{"formula": "TiCrMn", "sg": "Amm2", "xc": "r²SCAN", "average Bader volume of Ti [Å3]": 10.9, "average Bader volume of Cr [Å3]": 14.8, "average Bader volume of Mn [Å3]": 15.3}
{"formula": "tetragonal CuSc2Zr", "sg": "P4/mmm", "xc": "r²SCAN", "unscreened Drude plasma energy [eV]": 3.79, "smallest principal value of unscreened ħω_p [eV]": 3.23, "lowest plasmon frequency [eV]": 13.93, "localized surface plasmon resonance quality factor −ε1/ε2 at 633 nm": 0.16, "solar absorptance of an opaque sample [%]": 40, "light transmittance τv of a 10 nm layer [%]": 27}
{"formula": "rhombohedral C2Sc3", "sg": "R-3c", "xc": "r²SCAN", "occupation n_3d per Sc atom": 1.7, "occupation n_2p per C atom": 3.5, "DOS-weighted average of E − EF over occupied C 2p states [eV]": -2.48}
{"formula": "monoclinic C14H18N4", "sg": "Pc", "xc": "r²SCAN+rVV10", "CBM effective mass [m_0]": 4.50}
{"formula": "triclinic Na2O7Pd3", "sg": "P-1", "xc": "r²SCAN", "density of states effective mass for electrons [m_0]": 5.7, "300 K effective density of conduction-band states NC [cm⁻³]": 3.4e+20, "energy separation between the two lowest conduction bands [eV]": 0.00, "effective mass of holes [m_0]": 19, "hole DOS mass mdh [m_0]": 16, "NV (300 K) [cm⁻³]": 1.5e+21}
{"formula": "Zn2GaSiAs4", "sg": "I-42m", "xc": "r²SCAN", "reflectance (λ = 450 nm) [%]": 31, "reflectance (λ = 550 nm) [%]": 24, "reflectance (λ = 633 nm) [%]": 18, "reflectance (λ = 650 nm) [%]": 17}
{"formula": "AgAl3", "sg": "P-1", "xc": "r²SCAN", "dNN(Ag–Al) [Å]": 2.77, "shortest Al–Al bond length [Å]": 2.79}
{"formula": "cubic K4O12PaTa3", "sg": "Im-3m", "xc": "r²SCAN", "occupation n_3p per K atom": 6.0, "potassium 3p band centre (filled states only, valence band top at zero) [eV]": -11.40, "occupation n_6d per Pa atom": 1.7, "protactinium 6d band centre (filled states only, valence band top at zero) [eV]": -3.42, "occupation n_5f per Pa atom": 1.5, "protactinium 5f band centre (filled states only, valence band top at zero) [eV]": -2.14}